compound & space group & case & method & remark & highest optical phonon frequency at Γ [1/cm] \\
\hline
trigonal V$_2$ZrS$_5$Te & P3m1 & keeping the V$_2$MoS$_5$Te lattice & rVV10 & without LO-TO splitting & 397 \\